Calculated properties

nitrided SiO2 on 4H-SiC(11-20), C atom (bonded to 4 Si at 1.83 to 1.91 Å; 2.2 Å from the defect's centre; 2.2 Å into the 4H-SiC from the interface) at interstitial H (charge -1; 3.7 Å into the 4H-SiC from the interface) in a stack by PBEsol ΔSCF on HSE06 geometries (remark: atoms' shifts narrowly missed their lab check; one small model of the interface) => C 1s chemical shift relative to the same atom in the absence of the defect -0.62 eV, contribution of initial-state effects to the carbon 1s XPS shift compared with the same atom without the defect -0.60 eV, final-state contribution to the C 1s core-level shift relative to the same atom without the defect -0.02 eV
α-cristobalite SiO2(101) with 4.9 single silanols per nm², C atom (in C8H20HfN2; bonded to 2 H, N and C; C-N 1.47 Å, C-C 1.53 Å; one of 3 alike) of the adsorbed product of the step O-Hf(NEt2)3* + H → O-Hf(NEt2)2* + HNEt2 (earlier: Hf(NEt2)4 binds at O-H and loses NEt2 as HNEt2), coverage 0.61 per nm² by HSE06 ΔSCF on r²SCAN+rVV10 geometries (remark: not checked against measurements; the product may have lower forms) => core-level C 1s binding-energy shift (relative to C bonded to 2 H, N and C in gaseous Hf(NEt2)4, a mean over 8 such atoms) -0.20 eV
hydroxylated α-Al2O3(0001) (15.3 bridging OH/nm²), C atom (bonded to 3 H and N; one of 2 alike) of intact adsorbed AlH3(NEtMe2), coverage 0.73 per nm² by HSE06 ΔSCF on r²SCAN+rVV10 geometries (remark: not checked against measurements) => core-level C 1s binding-energy shift (relative to C bonded to 3 H and N in gaseous AlH3(NEtMe2)) -1.24 eV
clean W(110), C atom (in C8H21N2Si; bonded to 3 H and C, and to W of the surface) of reacted SiH2(NEt2)2 (split into C8H21N2Si (on W) and H (on W)), coverage 0.67 per nm² by PBEsol ΔSCF on r²SCAN+rVV10 geometries (remark: not checked against measurements; other products may be lower) => core-level C 1s binding-energy shift (relative to C bonded to 3 H and C in gaseous SiH2(NEt2)2, after adding the adsorbate-free surface's work function) -0.20 eV